Calculated properties

PBEsol predicts that a neutral W vacancy (V_{W}) (next to 2 S and 4 Se) in ordered W0.4Mo0.6S0.6Se1.4 in Cm (30-atom cell, μi = μi(pure element)) (remark: doubtful: it includes the strain energy of another functional's geometry) has a formation energy of 5.29 eV.
optB88-vdW gives a freestanding sheet of rhombohedral bismuth selenide (layer count 1) an electron affinity of 5.22 eV.
PBE predicts that the (100) surface of In2AlNAs2 in Imm2 (7.7 Å film) has a theoretical band gap of 0.15 eV.
AM05 gives the (11-20) surface of HfMoN2 in P-6m2 (film 7.2 angstroms in thickness) (remark: doubtful: it includes the strain energy of another functional's geometry) a surface energy of 1.40 J/m².
revPBE predicts that the (110) surface of TiS2 in I-42d (9.6 Å film) (remark: doubtful: the cells may differ in a second way, such as a distortion that only some of them made, so their differences needn't come from the stated change) has an ionization energy of 6.38 eV.
PBE gives Zn substituting for Al (site 2 of 5) in WMoAl10 in P312 (1 in 30) a density of states within about 0.4 eV of the Fermi level of 0.206 states/eV per atom.
PBE0@PBE predicts that a sheet of HfZr2Se6 in P-31m (1 layer) has a theoretical band gap of 1.90 eV.
PBE predicts that a Ge-on-Ga substitution (Ge_{Ga}) in ordered CuIn0.5Ga0.5Se2 in I-4 (1-in-4 replacement) has a lattice constant a of 5.794 Å, a lattice constant c of 11.60 Å, a mean distance from the doped site to its 4 nearest neighbours of 2.588 Å and a change in volume per atom of 0.880 %.